DFT results

hybrid DFT (HSE06) gives Mg replacing Cu in AlInCu2Se4 (I-4, no. 82) (site 2c at 0 0.5 0.25) a transition level ε(+1/0) measured from the VBM of 1.45 eV and a transition level ε(+1/0) measured down from the CBM of 0.01 eV.
DFT (r2SCAN) predicts that a (01-12)-oriented surface of AlPd3Ca2 (R-3m, no. 166) (terminated by a half-occupied layer of PdAl, with Ca beneath) has an electron work function of 3.32 eV.
r2SCAN+rVV10 with HSE06 band edges gives a Se vacancy in Bi2Se3 (C2/m, no. 12) (site 4i at 0.43 0 0.14, in the growth that favours it most) (remark: further charges may be stable) a ΔHf (EF = E_VBM + Eg/2) of 0.52 eV.
r2SCAN+rVV10 with HSE06 band edges gives Fe on Y's site in YAgTe2 (P-421m) (in the growth that favours it most) (remark: further charges may be stable) a ΔHf (EF = E_VBM + Eg/2) of 0.72 eV.
r2SCAN+rVV10 gives a dilute Ir solute in Cu2GeTe3 (Imm2) (remark: it replaces Ge; with a chemical potential of -0.14 eV for the replaced atom) a solution enthalpy referenced to the pure solute element of 0.59 eV.
DD-RSH-CAM gives a K-on-Dy antisite defect in DyKS2 (R-3m, no. 166) (remark: further charges may be stable; 4f levels left out) a transition level ε(0/-1) measured from the VBM of 0.90 eV, a transition level ε(0/-1) measured down from the CBM of 3.07 eV, a transition level ε(-1/-2) measured from the VBM of 0.94 eV and a transition level ε(-1/-2) measured down from the CBM of 3.03 eV.
r2SCAN+rVV10 gives an excess electron self-trapped as a small polaron in Ga2BaSe4 (Cccm, no. 66) (remark: no self-trapped carrier was found) a trapping energy of 0.00 eV.
DFT (r2SCAN) gives Al on Ga's site next to N on O's site in beta-Ga2O3 (C2/m) a transition level ε(+1/0) measured from the VBM of 0.58 eV and a transition level ε(0/-1) measured from the VBM of 1.77 eV.
DFT (r2SCAN) gives a (110)-oriented surface of Mo3Si4 (I4/mmm, no. 139) (Mo3Si4-terminated, with Mo3Si4 beneath) an outward relaxation of surface Mo atoms relative to the slab center of -0.11 Å and an outward relaxation of surface Si atoms relative to the slab center of 0.04 Å.
hybrid DFT (HSE06) predicts that F on O's site in wurtzite BeO (P63mc) (remark: some electrons of F_O(-3) may be the host's own; shallow levels aren't counted) has a lowest stable charge state of -3 e.
r2SCAN with HSE06 band edges predicts that an O vacancy in Lu6Ge4O17 (P2/c, no. 13) (site 2e at 0 0.53 0.25, in the growth that favours it most) (remark: further charges may be stable) has a ΔHf (EF = E_VBM + Eg/2) of 0.36 eV.
DFT (r2SCAN) gives a self-trapped hole in RbH2PO2 (Pnma) a trapping energy of 0.76 eV, a level energy relative to the VBM (E − E_VBM) of 2.22 eV and a lattice deformation energy of 1.46 eV.
DFT (r2SCAN) gives the (100) surface of CaNb2O6 (Pbcn) (ending in O over Nb) an outward relaxation of surface O atoms relative to the slab center of -0.08 Å.
r2SCAN+rVV10 gives a (100)-oriented surface of AuI (P4_2/ncm, no. 138) (terminated by a half-occupied layer of Au, with I beneath, from the bulk band edges) a conduction band minimum below the vacuum level of 3.83 eV.
r2SCAN+rVV10 predicts that Sc4SbTe3 (I4/mmm) has a calculated band-gap energy (incl. SOC) of 0.00 eV.
DFT (r2SCAN) gives the (110) surface of C15 Laves phase BaPd2 (Fd-3m) (ending in Pd over BaPd and, on the other side, ending in BaPd over Pd) a mean E_surf of 1.05 J m-2 and an average tensile surface stress (τ11 + τ22)/2 of 0.6 N/m.
DFT (r2SCAN) gives a (02-21)-oriented surface of NiFe3 (R-3m, no. 166) (NiFe3-terminated, with NiFe3 beneath) a half the trace of the surface stress tensor (tensile positive) of 2.3 N/m.
DFT (r2SCAN) gives a (111)-oriented surface of CsCl-type CoTi (terminated by a half-occupied layer of Ti, with Co beneath) an outward relaxation of surface Ti atoms relative to the slab center of -0.13 Å.
r2SCAN+rVV10 with HSE06 band edges predicts that a S-on-Cd antisite defect in Cd3SeS2 (Fdd2, no. 43) (site 16b at 0.01 0.08 0.5) has a transition level ε(+2/+1) measured from the VBM of 0.23 eV, a transition level ε(+2/+1) measured down from the CBM of 1.66 eV, a transition level ε(+1/0) measured from the VBM of 0.53 eV, a transition level ε(+1/0) measured down from the CBM of 1.36 eV, a transition level ε(0/-1) measured from the VBM of 1.47 eV and a transition level ε(0/-1) measured down from the CBM of 0.42 eV.
DFT (r2SCAN) gives In migration by the interstitial mechanism in Sc2O3 (Ia-3) (bixbyite, charge +3) a barrier to long-range migration in three dimensions of 1.49 eV.
r2SCAN+rVV10 gives a (101)-oriented surface of GaZn2CuTe4 (I-42m, no. 121) (terminated by a half-occupied layer of Cu, with Te beneath) an outward relaxation of surface Cu atoms relative to the slab center of -0.97 Å.
r2SCAN with HSE06 band edges predicts that N replacing O in cerussite (PbCO3) (Pnma, no. 62) (site 4c at 0.1 0.25 0.59) has an E_ZPL (electron capture, initial charge 0) of 2.83 eV, a reorganization energy for electron capture by the q = 0 defect of 1.42 eV, a mean phonon energy ħω for electron capture at q = 0 of 64 meV, a classical barrier height Eb for radiationless electron capture at defect charge 0 of 0.35 eV, a PL peak position for radiative electron capture by the 0 charge state of 1.41 eV and a 300 K emission peak width (FWHM) for capture of a CBM electron by the 0 charge state of 0.77 eV.
r2SCAN with HSE06 band edges gives Cl replacing O in Rb2CdSe2O6 (R-3m, no. 166) (in the growth that favours it most) a defect formation energy ΔHD,q (q = +1, EF = EV) of -0.27 eV, a defect formation energy ΔHD,q (q = 0, EF = EV) of 2.20 eV and a defect formation energy ΔHD,q (q = -1, EF = EV) of 5.84 eV.
r2SCAN+rVV10 with HSE06 band edges gives an Y-on-Cu antisite defect in CuYTe2 (P3m1, no. 156) (remark: further charges may be stable) a transition level ε(+2/+1) measured from the VBM of 0.58 eV and a transition level ε(+2/+1) measured down from the CBM of 0.54 eV.